DFT results

TaNb3O10 [Pm] / GGA-PBEsol (remark: doubtful) / mh* (harmonic average over directions): 4.780 m_e